amorphous InGaZnO4, O atom (bonded to 2 In, 1 Ga and 1 Zn; 3.87 Å from the defect) at an O vacancy holding one H (charge -1; as H on metal; the missing O was bonded to 2 Ga and 2 Zn; nearest metals Zn at 2.0 Å, Ga at 2.0 Å, Zn at 2.0 Å, Ga at 2.4 Å and Zn at 3.3 Å) by HSE06 on r²SCAN geometries (remark: such values missed their lab check; a learned potential made the glass; metals trap two of the electrons, and in HSE06 such forms are almost never as stable as charge +1) → quadrupole coupling C_Q of ¹⁷O -3.16 MHz